the gas-phase dissociative ionization e⁻ + BH3(NHMe2) → BH3⁺ + HNMe2 + 2 e⁻ was studied in PBE0-D3(BJ)//ωB97X-D3(BJ) (remark: not checked against measurements), where its 0 K thermochemical limit for the reaction equals 13.35 eV.
Within PBEsol ΔSCF on r2SCAN+rVV10 geometries, a Cl atom (in Cl5Si2; bonded to Si; one of 5 alike) of reacted Si2Cl6 (split into Cl5Si2 (on O) and Cl (on Ga)) on am-InGaZnO4 with a surface OH concentration of 6.9 per nm² (coverage 0.86 per nm²) (remark: not checked against measurements; one small patch, and a learned potential made the glass; the surface is metastable, as it has a lower form; other products may be lower) is found to have a ΔBE(Cl 2p3/2) vs. Cl bonded to Si in Si2Cl6(g) of -1.47 eV.
AlN(0001), with NH2 on three in four of the top Al atoms and NH3 on the rest, after replacing 6.0 NH2 per nm² by F (1.00 nm² cell) was studied in r2SCAN+rVV10 (remark: the polar slab has an unscreened field), where its initial mean Bader charge of surface Al later bonded to 1 added F equals 2.50 e, its mean QTAIM (Bader) atomic charge of surface Al in the modified surface, 1 added F attached equals 2.53 e, its pre-modification average Al–N back-bond distance (bonds that remain unbroken) at surface Al sites that bind 1 added F equals 1.898 angstrom and its post-modification average Al–N back-bond distance (unbroken bonds) at surface Al sites with 1 added F equals 1.887 angstrom.
Within harmonic transition-state theory on optB88-vdW//rev-vdW-DF2, the reaction PF2* → PF* + F* on Mo(110) (remark: the same calculation in rev-vdW-DF2 missed its lab check on barriers) is found to have a log10 of the forward rate constant in s⁻¹ at 200 °C of 12.3, a log10 of the forward rate constant in s⁻¹ at 300 °C of 12.3, a log10 of the forward rate constant in s⁻¹ at 400 °C of 12.4 and a log10(k_rev/s⁻¹) at 300 °C, per site at unit coverages of 0.9.
Within r2SCAN+rVV10//rev-vdW-DF2, the reaction HCl* → Cl* + H* on Si-terminated CoSi2(111) precovered with 2.0 Co(Cp) per nm² (1.49 nm² cell) (remark: the same calculation in rev-vdW-DF2 missed its lab check on clean surfaces' barriers; the barrier may be too low, as DFT didn't follow the whole path; any barrier to entering the layer is left out) is found to have a transition-state level on the energy profile, with the gas-phase reactant as zero of -0.63 eV.
the reaction NH2* + O* → NH* + OH* on Si-terminated NbSi2(10-12) was studied in rev-vdW-DF2 (remark: the barrier may be too low, as DFT didn't follow the whole path), where its N-H separation at the saddle point for the dissociating bond equals 1.42 angstrom, its r(H···O) of the newly forming bond in the transition structure equals 1.14 angstrom, its magnitude of the imaginary vibrational wavenumber at the saddle point, slab kept rigid equals 528 cm⁻¹, its q_Bader(ads) at the TS equals -2.08 e and its zero-point energy correction to the forward activation energy equals -0.13 eV.
antipolar orthorhombic (Pbca) HfO2 with Ce on 12.5% of the cation sites, with the dopants clustered on neighbouring sites (stress-free, Hf28Ce4O64 cell) was studied in HSE06 on r2SCAN+rVV10 geometries (remark: not checked against measurements), where its energy relative to the polar orthorhombic Pca2_1 phase equals -6.5 meV per formula unit.
A vacancy on Be's site in wurtzite BeO (space group P63mc) (charge -2, no free-carrier scattering, 1e20 defects/cm³, averaged over directions) was studied in r2SCAN + T-matrix and Boltzmann transport (remark: this method missed its lab check on dopants that give free carriers; the defect's scattering is probably a little low; a lower structure may have been missed; this charge state may not be the stable one), where its kL (T = 200 K) equals 278 W/(m·K), its kL (T = 400 K) equals 138 W/(m·K) and its kL (T = 600 K) equals 96.0 W/(m·K).
Within B2GP-PLYP-D3(BJ)//ωB97X-D3(BJ), gaseous MoCl3(NEtMe)⁻ (quartet, anion of: trichloro(ethylmethylamido)molybdenum) is found to have a ΔEel(quartet → doublet) of 0.46 eV.
Within HSE06 on r2SCAN+rVV10 cells, amorphous CaMgSi2O6 (remark: a learned potential made the glass) is found to have a theoretical HOMO–LUMO gap including tail states of 5.90 eV.
the aqueous equilibrium [Cu(C3H2O4)(H2O)2]⁻ ⇌ [Cu(C3H2O4)(OH)]²⁻ + H2O + H⁺ (ligand, in any protonation state: malonate) was studied in DLPNO-CCSD(T)/CBS//B3LYP-D4 plus ωB97M-V/SMD solvation with no outer waters and a literature proton hydration energy (remark: the same calculation in ωB97M-V/SMD missed its lab check; the method's mean absolute error on like measurements is 4.4 log units), where its acidity constant pK_a at 25 °C equals 9.3.
Within optB88-vdW//rev-vdW-DF2, the SiH3N(C(CH3)(NCH3))(CH3) adsorbate on Co–Si-terminated CoSi(100) (remark: the same calculation in rev-vdW-DF2 missed its lab check; some starts fell apart, so it may be short-lived) is found to have an energy of adsorption (negative = exothermic) of -2.65 eV and a formation energy (gas-phase reference states: CH4, NH3, SiH4, H2) of 1.53 eV.
Within HSE06-D3(BJ) on r2SCAN+rVV10 geometries, a bilayer of WSSe (S-W-Se from the bottom) on MoSe2 in AbA AcA stacking (sites lettered from the bottom, anions in capitals, strained to a common lattice) (remark: not checked against measurements; sensitive to the layer spacing, which this method didn't relax) is found to have a stacking energy relative to AbA BaB of 127.79 meV per unit cell.
Within r2SCAN+rVV10, Co_6/β-Si3N4(0001) (bare surface) (lowest heaped or upright form) (remark: an atom lies within the surface; the surface is metastable, as it has a lower form) is found to have a closest Co···Co contact within the cluster of 2.37 angstrom, a min. distance to a surface nitrogen atom of 1.94 angstrom, an overall charge state of the cluster from Bader charge analysis of 2.40 e, a total Hirshfeld spin moment of the cluster of 11.9 μ_B and an energy to detach the cluster from the support with its shape held frozen (positive if bound) of 15.18 eV.
Within RPBE//rev-vdW-DF2, SiH4* dissociation to SiH3* + H* on Si-terminated RhSi(011), a MnP-type structure indexed with b < a < c (remark: the reactant is unbound in this method, so this means little) is found to have a transition-state energy relative to the adsorbed reactant of 0.05 eV.
Within a collision-limit estimate on CCSD(T)//PBE0-D3(BJ), the gas-phase reaction [Mo(OH)5]2 → 2 Mo(OH)5 (remark: not checked against measurements; a ground state's spin is unsure) is found to have an upper-bound log10 k(p→∞) at 200 °C, with k in s⁻¹ of 10.6 and an upper-bound log10 k(p→∞) at 300 °C, with k in s⁻¹ of 12.4.